Calculated properties

At the DFT-r2SCAN level, the Y-Ru-Cu compound YRuCu (Cmcm) shows a mean atomic volume of 18 Å³ per atom.

According to r2SCAN+U, the zinc iron aluminum oxide ZnFeAlO4 (Imma) has an electron effective mass m_n* (density of states) of 4.7 m_0, a 300 K effective density of conduction-band states N_C of 2.5e+20 per cm³, a splitting between the lowest CB and the next like-spin CB of 0.34 eV, an effective mass of a hole (m*_h) of 2.3 m_0, a hole DOS mass m_dh of 6.1 m_0 and an effective density of states for holes at T = 300 K of 3.8e+20 per cm³.

At the DFT-r2SCAN level, the thallium copper uranium sulfide TlCuUS3 (Cmcm) shows a net magnetization of 0.16 T.

At the DFT-r2SCAN level, double perovskite IrLiNd2O6 shows a site-averaged Ir spin moment (incl. induced contributions) of 2 Bohr magnetons.